DFT results

tetragonal MgLa₂N₂ (magnesium lanthanum nitride) (I4/mmm, #139), (101) surface, 10.8 Å thick
functional: PBEsol
surface energy: 1.14 J/m2

orthorhombic intermetallic TiPt₂ (Immm, #71), (010) surface, 11.3 Å thick
functional: HSE06
remark: doubtful: it includes the strain energy of another functional's geometry
surface energy: 2.73 J/m2